[r2SCAN meta-GGA] BePd6Ho2 (space group Fm-3m), (311) face: surface energy σ = 1.72 J/m²
[r²SCAN+rVV10] GeP2S6 (space group R3), (0001) surface: surface energy σ = 0.15 J/m²
[r²SCAN+rVV10] SrGeOSe2 (space group P212121), (102) face: surface energy σ = 0.57 J/m²
[r²SCAN+rVV10] Ca2AsCl (space group R-3m), (10-14) face: surface energy σ = 0.55 J/m²
[r2SCAN meta-GGA] GaNb5 (space group Cmmm), (131) face: surface energy σ = 2.17 J/m²
[r2SCAN meta-GGA] Bi6MoO12 (space group R-3), (11-20) surface: surface energy σ = 0.29 J/m²
[r2SCAN meta-GGA] SrBAsO5 (space group P31), (10-10) surface: surface energy σ = 0.63 J/m²
[r2SCAN meta-GGA] Ti5NbMn4 (space group P4/mmm), (001) surface: surface energy σ = 1.82 J/m²
[r2SCAN meta-GGA] ZnHf3N (space group Cmcm), (001) face: surface energy σ = 2.15 J/m²
[r2SCAN meta-GGA] SrNa2Cl4 (space group Cmcm), (010) face: surface energy σ = 0.26 J/m²
[r2SCAN meta-GGA] Ti2AlO5 (space group Cmc21), (011) face: surface energy σ = 0.97 J/m²
[r2SCAN meta-GGA] ZnPdLaSi2 (space group I-4m2), (101) face: surface energy σ = 1.44 J/m²
[r2SCAN meta-GGA] Ga2PbO4 (space group Ama2), (011) face (remark: may be polar): surface energy σ = 1.11 J/m²
[r2SCAN meta-GGA] TaGaSr2O6 (space group I4/m), (211) face: surface energy σ = 1.42 J/m²
[r2SCAN meta-GGA] NbEuLaSrO6 (space group P-1), (11-2) face: surface energy σ = 0.89 J/m²
[r²SCAN+rVV10] Ge3TeSe2 (space group P3m1), (10-11) surface: surface energy σ = 0.46 J/m²
[r2SCAN meta-GGA] InSc2S (space group R-3m), (10-14) face: surface energy σ = 0.83 J/m²
[r2SCAN meta-GGA] Ga3Co2Th (space group P6/mmm), (10-10) face: surface energy σ = 1.44 J/m²
[r²SCAN+U] NiGeTeO6 (space group P42nm), (100) surface: surface energy σ = 1.30 J/m²
[r²SCAN+rVV10] TiRb2TeS2 (space group Cmcm), (111) face: surface energy σ = 0.32 J/m²
[r²SCAN+rVV10] Tm2S3 (space group Pnma), (100) face: surface energy σ = 0.87 J/m²
[r²SCAN+rVV10] SnIn2 (space group C2/m), (001) face: surface energy σ = 0.47 J/m²
[r2SCAN meta-GGA] ordered Hf0.25Zr0.75O2 (space group I-42m), (001) face: surface energy σ = 1.42 J/m²
[r2SCAN meta-GGA] TaKS5 (space group P21/c), (001) face: surface energy σ = 0.14 J/m²
[r2SCAN meta-GGA] ordered Mg0.75Zn0.25Se (space group Pmn21), (120) face: surface energy σ = 0.45 J/m²
[r2SCAN meta-GGA] AlOs5Hf4 (space group P4/mmm), (001) face: surface energy σ = 2.92 J/m²
[r²SCAN+rVV10] PS2 (space group P21), (10-1) face: surface energy σ = 0.17 J/m²
[r²SCAN+rVV10] Sc2YTe (space group Cmcm), (011) face: surface energy σ = 1.20 J/m²
[r²SCAN+rVV10] LaAsTe (space group Pnma), (102) face: surface energy σ = 0.87 J/m²
[r2SCAN meta-GGA] Cu2CaSiTeSe3 (space group Cm), (001) face: surface energy σ = 0.37 J/m²
[r2SCAN meta-GGA] WV4Ti (space group F-43m), (211) face: surface energy σ = 2.84 J/m²
[r²SCAN+rVV10] Na13Cd3 (space group Amm2), (010) surface: surface energy σ = 0.32 J/m²